First-principles data

r2SCAN meta-GGA run on monoclinic K2ScSbTe3S (space group Pm), under uniaxial strain of +1.2% in the [001] direction finished: calculated E_g (direct) = 1.700 eV